When the reaction CCC* → C2* + C* on Mo(111) is calculated with rev-vdW-DF2 (remark: this method missed its lab check), the activation barrier from the adsorbed reactant is 0.71 eV.